Calculated properties

NbCoSe2 (P-4m2), +3.6% biaxial strain in the (001) plane, other dimensions held; vdW-DF-cx; average DOS within approximately ±0.2 eV of the Fermi level 0.828 states/eV per atom; mean magnitude of the group velocity on the Fermi surface 1.618 10⁵ m/s; spin polarisation near the Fermi level -2.31 %; largest on-site spin moment 0.623 Bohr magnetons; strain energy 27.21 meV per atom; mean in-plane stress σ∥ (positive = tensile) 5.233 GPa
orthorhombic Mg2Si3 (Pnnm); HLE17 (remark: doubtful); average DOS within approximately ±0.2 eV of the Fermi level 0.464 states/eV per atom
InBSb2 (R3m); optB86b-vdW; average DOS within approximately ±0.2 eV of the Fermi level 0.230 states/eV per atom; mean magnitude of the group velocity on the Fermi surface 4.636 10⁵ m/s
monoclinic La4AgAuSi4 (Cm); AM05; average DOS within approximately ±0.2 eV of the Fermi level 0.627 states/eV per atom
tetragonal Ba2In5Al3 (P-4m2), P = 1 GPa; r²SCAN (remark: doubtful); average DOS within approximately ±0.2 eV of the Fermi level 0.254 states/eV per atom
CaCoAuSi2 (I-4m2); WC; average DOS within approximately ±0.2 eV of the Fermi level 0.593 states/eV per atom; spin polarisation near the Fermi level -16.45 %; largest on-site spin moment 0.941 Bohr magnetons
orthorhombic Zr4N3 (Cmmm), at the lattice parameters of Ti4N3; r²SCAN; average DOS within approximately ±0.2 eV of the Fermi level 0.374 states/eV per atom
orthorhombic FeCuNi3 (Imm2); r²SCAN; average DOS within approximately ±0.2 eV of the Fermi level 0.816 states/eV per atom; spin polarisation near the Fermi level -62.97 %; largest on-site spin moment 3.072 Bohr magnetons